- ordered LiNaSe0.5Te0.5 [P4mm, No. 99]: MGGAC CBM effective mass 0.35 mₑ
- Ba4MgSe5 [R-3m]: DFT (r2SCAN) CBM effective mass 0.45 mₑ
- Ag1 Cu1 O6 V2 [R3, No. 146]: PBEsol+U (remark: doubtful) CBM effective mass 2.70 mₑ
- Be1 Se2 Te2 Zn3 [Pmm2, No. 25]: DFT (r2SCAN) CBM effective mass 0.15 mₑ
- Ag1 Au1 Li2 S4 Zr1 [I222, No. 23]: mBJ CBM effective mass 0.61 mₑ
- B2 C1 Te1 [I-42d, No. 122]: mTASK CBM effective mass 0.24 mₑ
- Hf2 O8 Pb1 Sn1 [C2, No. 5]: DFT-PBEsol CBM effective mass 0.40 mₑ
- InB3N4 [Cm]: HISS CBM effective mass 0.49 mₑ
- ordered CsLiSe0.5Te0.5 [P4mm, No. 99]: HLE17 CBM effective mass 0.58 mₑ
- ordered KNa0.5Li0.5ZnTe2 [C222, No. 21]: DFT (r2SCAN) CBM effective mass 0.20 mₑ
- BaCa3S4 [Cmmm]: DFT (r2SCAN) (remark: doubtful) CBM effective mass 0.44 mₑ
- Bi1 La1 O6 Ti1 [P312, No. 149]: DFT-PBEsol CBM effective mass 0.58 mₑ
- ordered AlP0.4As0.2Sb0.4 [I-4m2, No. 119]: DFT (r2SCAN) CBM effective mass 0.34 mₑ
- Be2 Se2 Te1 Zn1 [I-4m2, No. 119]: hybrid DFT (HSE06) CBM effective mass 0.38 mₑ
- Cs1 Ir1 Se2 [P6_3/mmc, No. 194]: optB88-vdW CBM effective mass 0.34 mₑ
- Li3 P1 Se4 [P-43m, No. 215]: DFT (r2SCAN) CBM effective mass 0.72 mₑ